DFT results

PBEsol run on FeLiMgO3 [C2, no. 5], neutral iron vacancy (V_Fe), 36-atom cell finished: computed electronic gap between occupied and empty levels = 0.056 eV
HSE06 run on rock-salt SeSn [Fm-3m, no. 225], tin-site lead (Pb_Sn), 1 in 16 finished: computed electronic gap between occupied and empty levels = 0.000 eV
HSE06 run on CaMgP [I4/mmm, no. 139], neutral phosphorus vacancy (V_P), 30-atom cell finished: computed electronic gap between occupied and empty levels = 0.000 eV
LDA run on CoSTe, sulfur-site boron (B_S) in a sheet, 1 in 12 finished: computed electronic gap between occupied and empty levels = 0.000 eV
r2SCAN run on Ag2HgSe4Sn [Pmn21, no. 31], tin-site aluminum (Al_Sn), 1 in 4 finished: computed electronic gap between occupied and empty levels = 0.000 eV
mBJ run on fergusonite LaNbO4, niobium-site indium (In_Nb), 1 in 4 finished: computed electronic gap between occupied and empty levels = 3.082 eV
HSE06+D3(BJ) run on SSeSi [P-1, no. 2], sulfur-site arsenic (As_S), 1 in 12 finished: computed electronic gap between occupied and empty levels = 1.679 eV, M_tot per cell = 1 μB, highest spin magnetic moment among all atomic sites = 0.394 μB
LDA run on Al2CTa3 [P4132, no. 213], tantalum-site titanium (Ti_Ta), 1 in 12 finished: computed electronic gap between occupied and empty levels = 0.000 eV
B1WC run on akimotoite (MgO3Si) [R-3, no. 148], magnesium-site molybdenum (Mo_Mg), 1 in 8 (remark: doubtful: the run may have ended in a false, metastable or unconverged electronic or spin state) finished: computed electronic gap between occupied and empty levels = 0.000 eV
HSE06 run on tetragonal LaO4V, vanadium-site palladium (Pd_V), 1 in 6 finished: computed electronic gap between occupied and empty levels = 2.112 eV, M_tot per cell = 1 μB, highest spin magnetic moment among all atomic sites = 0.323 μB
PBEsol run on MgPb3Se6Sn2 [P3m1, no. 156], lead-site bismuth (Bi_Pb) (site 2 of 3), 16.7% Bi finished: computed electronic gap between occupied and empty levels = 0.000 eV
HSE06 run on Cd2Hg4Te7Zn [Cm, no. 8], tellurium-site iodine (I_Te) (site 4 of 7), 1 in 21 finished: computed electronic gap between occupied and empty levels = 0.000 eV
rVV10 run on ZrSn4S6Se4 [P3m1], N substituting for S (site 4 of 6), 1 in 18 finished: computed electronic gap between occupied and empty levels = 0.152 eV
HSE06 run on ilmenite-type LiNbO3, lithium-site palladium (Pd_Li), 1 in 8 finished: computed electronic gap between occupied and empty levels = 1.912 eV, M_tot per cell = 1 μB, highest spin magnetic moment among all atomic sites = 0.854 μB
PBEsol run on Ag2In2Se3Te [C2], Ga substituting for In, 1 in 8 finished: computed electronic gap between occupied and empty levels = 0.000 eV
r²SCAN+rVV10 run on Al2In3Sb5 [Cm, no. 8], neutral antimony vacancy (V_Sb) (site 2 of 5), 30-atom cell finished: computed electronic gap between occupied and empty levels = 0.000 eV
r²SCAN0 run on Gd2O7V2 [P-1, no. 2] (remark: not the ground state) finished: computed electronic gap between occupied and empty levels = 3.585 eV, highest spin magnetic moment among all atomic sites = 6.945 μB
HSE06+D3(BJ) run on SbTe [P-3m1, no. 164], antimony-site lithium (Li_Sb) (site 2 of 3), 16.7% Li finished: computed electronic gap between occupied and empty levels = 0.000 eV
HSE06 run on AgInSe2 [R-3m, no. 166], silver-site tantalum (Ta_Ag), 1 in 13 finished: computed electronic gap between occupied and empty levels = 0.000 eV
r²SCAN+rVV10+SOC run on Mo2SSe2Te [P3m1, no. 156], selenium-site chlorine (Cl_Se) (site 1 of 2), 25% Cl finished: computed electronic gap between occupied and empty levels = 0.000 eV
DD-RSH-CAM run on Ba2In2O5 [Pmm2], neutral H interstitial, 36-atom cell finished: computed electronic gap between occupied and empty levels = 1.423 eV, M_tot per cell = 1 μB, highest spin magnetic moment among all atomic sites = 0.177 μB
PBE0 run on GaLiSe4Zn2 [I-42m, no. 121], gallium-site titanium (Ti_Ga), 1 in 4 finished: computed electronic gap between occupied and empty levels = 2.693 eV, M_tot per cell = 1 μB, highest spin magnetic moment among all atomic sites = 0.881 μB
LDA run on BiK4Rb2Sb [P-6m2, no. 187], rubidium-site strontium (Sr_Rb) (next to 3 Bi and 6 K), 12.5% Sr finished: computed electronic gap between occupied and empty levels = 0.000 eV
r2SCAN run on AuBiLa [P63/mmc, no. 194], neutral gold vacancy (V_Au), 36-atom cell finished: computed electronic gap between occupied and empty levels = 0.000 eV